Calculated properties

HSE06 on r2SCAN geometries predicts that an O atom (bonded to 1 In, 1 Ga and 2 Zn; to 1 In, 1 Ga and 1 Zn without the defect; 2.58 Å from the defect) at interstitial H (charge -1; as a hydroxyl; nearest metals Zn at 2.4 Å, Ga at 2.5 Å, Ga at 2.5 Å, Ga at 2.6 Å and Zn at 3.3 Å) in a-InGaZnO (In:Ga:Zn = 2:1:3) (remark: such values missed their lab check; a learned potential made the glass; metals trap two of the electrons, and in HSE06 such forms are almost never as stable as charge +1; includes a lasting rearrangement of the glass) has a C_Q(¹⁷O) of 4.67 MHz. r2SCAN with semicore states gives an O atom (bonded to 4 In at 2.11 to 2.26 Å) in amorphous indium gallium oxide with an atomic In:Ga ratio of 2:1 (defect-free, quenched sample 8) (remark: such values missed their lab check; a learned potential made the glass) a C_Q(¹⁷O) of -2.43 MHz. LAK on r2SCAN geometries gives an O atom (bonded to 2 Ga and 1 Zn; 2.92 Å from the defect) at an O vacancy (charge 0; the missing O was bonded to 3 Ga; nearest metals Ga at 1.6 Å, Ga at 1.7 Å, Ga at 2.4 Å, Zn at 3.0 Å and Zn at 3.4 Å) in amorphous gallium zinc oxide with an atomic Ga:Zn ratio of 1:1 (remark: such values missed their lab check; a learned potential made the glass; the sign means little, as η is near 1) a C_Q(¹⁷O) of -4.89 MHz. LAK on r2SCAN geometries predicts that an O atom (bonded to 3 In; 2.86 Å from the defect) at an O vacancy holding one H (charge +1; as H on metal; the missing O was bonded to 3 In; nearest metals In at 2.1 Å, In at 2.2 Å, In at 2.2 Å, In at 3.0 Å and In at 3.5 Å) in a-InGaZnO (In:Ga:Zn = 4:1:1) (remark: such values missed their lab check; a learned potential made the glass; the sign means little, as η is near 1) has a C_Q(¹⁷O) of 3.37 MHz. HSE06 on r2SCAN geometries gives an O atom (bonded to 3 Ga; 3.95 Å from the defect) at interstitial H (charge +1; as a hydroxyl; nearest metals Ga at 2.4 Å, In at 2.6 Å, In at 2.7 Å, In at 3.0 Å and Ga at 3.1 Å) in amorphous indium gallium oxide with an atomic In:Ga ratio of 1:2 (remark: such values missed their lab check; a learned potential made the glass) a C_Q(¹⁷O) of 5.24 MHz. LAK on r2SCAN geometries predicts that an O atom (bonded to 3 In and 1 Ga; 2.74 Å from the defect) at an O vacancy (charge 0; the missing O was bonded to 2 In and 1 Ga; nearest metals In at 1.7 Å, In at 1.9 Å, Ga at 2.6 Å, Ga at 3.1 Å and Ga at 3.4 Å) in a-InGaZnO (In:Ga:Zn = 3:2:1) (remark: such values missed their lab check; a learned potential made the glass) has a C_Q(¹⁷O) of -1.31 MHz. r²SCAN gives an O atom (bonded to 3 Ga; 3.59 Å from the defect) at an O vacancy holding two H (charge 0; as two H on metals; the missing O was bonded to 3 Ga; nearest metals Ga at 1.7 Å, Ga at 1.9 Å, Ga at 2.0 Å, Ga at 3.2 Å and Zn at 3.2 Å) in amorphous gallium zinc oxide with an atomic Ga:Zn ratio of 5:1 (remark: such values missed their lab check; a learned potential made the glass; includes a lasting rearrangement of the glass) a C_Q(¹⁷O) of 5.48 MHz and a η (EFG) of 0.27. r²SCAN predicts that an O atom (bonded to 2 In and 2 Zn; 3.35 Å from the defect) at an O vacancy (charge +2; the missing O was bonded to 2 In and 2 Zn; nearest metals Zn at 1.9 Å, In at 1.9 Å, Zn at 2.0 Å, In at 2.5 Å and Zn at 3.0 Å) in amorphous In-Zn oxide (In:Zn = 1:2) (remark: such values missed their lab check; a learned potential made the glass) has a C_Q(¹⁷O) of 3.23 MHz and a η (EFG) of 0.29. LAK on r2SCAN geometries predicts that an O atom (bonded to 2 In and 2 Zn; 2.79 Å from the defect) at an O vacancy (charge 0; the missing O was bonded to 3 In; nearest metals In at 1.6 Å, In at 2.0 Å, In at 2.1 Å, Zn at 3.6 Å and Zn at 3.6 Å) in amorphous indium zinc oxide with an atomic In:Zn ratio of 2:1 (remark: such values missed their lab check; a learned potential made the glass; the sign means little, as η is near 1) has a C_Q(¹⁷O) of -1.71 MHz. LAK on r2SCAN geometries gives an O atom (bonded to 1 In and 2 Ga; 3.82 Å from the defect) at interstitial H (charge -1; as H on metal; nearest metals Ga at 1.6 Å, In at 2.0 Å, In at 3.3 Å, Ga at 3.4 Å and Ga at 3.5 Å) in amorphous In-Ga oxide (In:Ga = 1:5) (remark: such values missed their lab check; a learned potential made the glass; usually not the lowest form at this charge) a C_Q(¹⁷O) of 4.37 MHz. HSE06 on r2SCAN geometries gives an O atom (bonded to 3 In and 1 Ga; to 2 In and 1 Ga without the defect; 3.06 Å from the defect) at an O vacancy (charge 0; the missing O was bonded to 2 In, 1 Ga and 1 Zn; nearest metals Ga at 1.4 Å, In at 2.0 Å, In at 2.2 Å, Zn at 2.6 Å and Ga at 3.2 Å) in a-InGaZnO (In:Ga:Zn = 3:1:1) (remark: such values missed their lab check; a learned potential made the glass; it may ionize in a larger cell) a C_Q(¹⁷O) of 3.43 MHz. HSE06 on r2SCAN geometries gives an O atom (of a hydroxyl; neighbours Zn at 1.99 Å (which has 4 O), Zn at 2.03 Å (4 O), Zn at 2.31 Å (5 O); H at 0.966 Å; 0.97 Å from the defect) at an O vacancy holding two H (charge +2; as one H on metal and a hydroxyl; the missing O was bonded to 4 Zn; nearest metals Zn at 1.9 Å, Zn at 1.9 Å, Zn at 2.3 Å, Zn at 2.9 Å and Zn at 3.1 Å) in amorphous gallium zinc oxide with an atomic Ga:Zn ratio of 1:5 (remark: such values missed their lab check; a learned potential made the glass) a C_Q(¹⁷O) of -6.97 MHz and a η (EFG) of 0.72. r²SCAN gives an O atom (bonded to 4 Zn; 3.09 Å from the defect) at interstitial H (charge -1; as H on metal; nearest metals Zn at 1.6 Å, Zn at 1.7 Å, Zn at 2.9 Å, Zn at 3.2 Å and Zn at 3.2 Å) in amorphous In-Zn oxide (In:Zn = 1:5) (remark: such values missed their lab check; a learned potential made the glass; usually not the lowest form at this charge; includes a lasting rearrangement of the glass) a C_Q(¹⁷O) of 2.82 MHz and a η (EFG) of 0.33. LAK on r2SCAN geometries gives an O atom (bonded to 3 Ga; 2.94 Å from the defect) at an O vacancy with one H 2.4 Å away (charge -1; as H on metal; the missing O was bonded to 3 Ga; the metals nearest to the vacant site are Ga at 1.4 Å, Zn at 2.0 Å, Ga at 2.3 Å, Zn at 3.0 Å and Ga at 3.2 Å) in a-InGaZnO (In:Ga:Zn = 1:2:1) (remark: such values missed their lab check; a learned potential made the glass; metals trap two of the electrons, and in HSE06 such forms are almost never as stable as charge +1) a C_Q(¹⁷O) of 5.12 MHz. r²SCAN gives an O atom (bonded to 1 Ga and 2 Zn; 3.19 Å from the defect) at interstitial H (charge -1; as H on metal; nearest metals In at 2.0 Å, In at 2.0 Å, Ga at 2.6 Å, Zn at 3.2 Å and In at 3.3 Å) in a-InGaZnO (In:Ga:Zn = 2:3:1) (remark: such values missed their lab check; a learned potential made the glass; usually not the lowest form at this charge) a C_Q(¹⁷O) of 5.58 MHz and a η (EFG) of 0.60. r²SCAN gives an O atom (bonded to 3 Ga and 1 Zn; 3.77 Å from the defect) at an O vacancy holding two H (charge +2; as one H on metal and a hydroxyl; the missing O was bonded to 2 Ga and 1 Zn; nearest metals Ga at 1.8 Å, Ga at 1.9 Å, Zn at 2.6 Å, Ga at 2.9 Å and Ga at 3.7 Å) in a-InGaZnO (In:Ga:Zn = 1:4:1) (remark: such values missed their lab check; a learned potential made the glass) a C_Q(¹⁷O) of -3.68 MHz and a η (EFG) of 0.39. LAK on r2SCAN geometries predicts that an O atom (bonded to 2 Ga and 1 Zn at 1.83 to 1.95 Å) (the highest in coupling of 4 such) in amorphous Ga-Zn oxide (Ga:Zn = 2:1) (defect-free, quenched sample 6) (remark: such values missed their lab check; a learned potential made the glass) has a C_Q(¹⁷O) of 5.17 MHz. r²SCAN gives an O atom (bonded to 4 Zn; 3.51 Å from the defect) at an O vacancy holding two H (charge +2; as one H on metal and a hydroxyl; the missing O was bonded to 2 Ga and 1 Zn; nearest metals Ga at 1.9 Å, Ga at 1.9 Å, Ga at 2.9 Å, Zn at 3.0 Å and Zn at 3.3 Å) in amorphous gallium zinc oxide with an atomic Ga:Zn ratio of 1:2 (remark: such values missed their lab check; a learned potential made the glass) a C_Q(¹⁷O) of 1.84 MHz and a η (EFG) of 0.51. r²SCAN gives an O atom (bonded to 3 Ga; 3.45 Å from the defect) at an O vacancy (charge 0; the missing O was bonded to 1 In and 2 Ga; nearest metals Ga at 1.5 Å, Ga at 1.7 Å, In at 2.3 Å, In at 3.5 Å and In at 3.6 Å) in amorphous indium gallium oxide with an atomic In:Ga ratio of 1:1 (remark: such values missed their lab check; a learned potential made the glass) a C_Q(¹⁷O) of 3.15 MHz and a η (EFG) of 0.84. r²SCAN gives an O atom (bonded to 4 In; 2.35 Å from the defect) at interstitial H (charge -1; as a hydroxyl; nearest metals In at 2.4 Å, In at 2.5 Å, In at 2.7 Å, In at 2.9 Å and Ga at 3.2 Å) in a-InGaZnO (In:Ga:Zn = 10:1:1) (remark: such values missed their lab check; a learned potential made the glass; it may ionize in a larger cell; metals trap two of the electrons, and in HSE06 such forms are almost never as stable as charge +1; includes a lasting rearrangement of the glass) a C_Q(¹⁷O) of 1.74 MHz and a η (EFG) of 0.50. r2SCAN with semicore states predicts that an O atom (bonded to 2 In and 2 Zn at 2.05 to 2.22 Å) in amorphous In-Zn oxide (In:Zn = 5:1) (defect-free, quenched sample 4) (remark: such values missed their lab check; a learned potential made the glass) has a C_Q(¹⁷O) of 3.99 MHz.